Within r²SCAN, CdGaSbTe (R3m, No. 160) is found to have a shear modulus of 23 GPa and a Young's modulus of 58 GPa.